According to r2SCAN, a Ge vacancy near the SiO2/strained Si0.5Ge0.5(001) interface (in-plane lattice parameter of Si) (z = 9.0 Å into Si0.5Ge0.5, with z = 0 at interface 2, site surrounded by 2 Ge and 2 Si nearest neighbours) (remark: one site in one model; a nearby site is lower; a lower state of another sort isn't counted; not converged with the cell's size; the same calculation in HSE06 missed its lab check) has a trap energy ET − EV for the -1/-2 transition, with respect to the Si0.5Ge0.5 valence band of 0.25 eV. At the r2SCAN level, N on Si's site near the interface of pseudomorphic Si0.5Ge0.5 on Si(001) (at a depth of 3.1 Å in the Si from interface 1) (remark: one site in one model; one charge is only metastable; the same calculation in HSE06 missed its lab check) shows a trap energy ET − EV for the +1/0 transition, with respect to the Si0.5Ge0.5 valence band of -0.32 eV.